[r²SCAN] Si in Fd-3m, Pb on Si's site at the 30° Shockley partial, Burgers vector 1/6⟨112⟩, line along ⟨110⟩, glide plane (111), core structure: glide set, with its core atoms paired along the line, one defect per 15.4 Å of line: nearest-neighbour distance of Pb in the bulk, charge state 0 = 2.58 angstrom, q_Löwdin(Pb), bulk, defect charge 0 = 0.08 e, relaxation volume in the bulk, charge state 0 = 14.3 Å3